DFT results

r2SCAN+rVV10 gives RbH2Cl8 (C2/m) a H–Cl nearest-neighbor distance of 1.29 Å, a dNN(Cl–Cl) of 2.06 Å and a Rb–Cl nearest-neighbor distance of 3.20 Å. r2SCAN+rVV10 predicts that La4SnBiTe2 (P2/m) has a La–Sn nearest-neighbor distance of 3.21 Å, a La–Bi nearest-neighbor distance of 3.26 Å and a La–Te nearest-neighbor distance of 3.28 Å.